compound  space group  case  functional  remark  result
tetragonal hafnium(IV) silicate  I41/amd  F-vacancy pair (F(O)–V(O)), q = -1  r2SCAN  such values missed their lab check  defect-induced change in the 2p binding energy of one silicon atom 1.6 Å from the center of the defect (initial-state model, relative to the perfect crystal) -1.70 eV; oxygen 1s initial-state chemical shift in binding energy, referenced to the perfect lattice and averaged over the 2 atoms in the lower-valued of 2 distinct sets lying 2.5 Å from the centre of the defect -0.64 eV; initial-state O 1s core-level binding energy shift relative to the pristine crystal, averaged over 2 atoms at 2.5 Å from the defect center (higher value of 2 inequivalent site types at that distance) -0.20 eV; initial-state ΔEB(O 1s), defective minus perfect crystal, for a single atom 3.1 Å from the defect centre (lower signed value of 2 site types there) -0.30 eV; initial-state O 1s core-level binding energy shift relative to the pristine crystal for an atom 3.1 Å from the defect center (higher value of 2 inequivalent site types at that distance) -0.08 eV; initial-state EB(defective) − EB(pristine) for O 1s, averaged over 2 atoms 3.8 Å from the defect center -0.22 eV
α-quartz silicon(IV) oxide  -  Sn-K pair (Sn(Si)–K(i)), q = +1  r2SCAN  such values missed their lab check  initial-state ΔEB(Si 2p), defective minus perfect crystal, for a single atom 4.2 Å from the defect centre (lower signed value of 2 site types there) 0.72 eV; initial-state Si 2p core-level binding energy shift relative to the pristine crystal for an atom 4.2 Å from the defect center (higher value of 2 inequivalent site types at that distance) 1.02 eV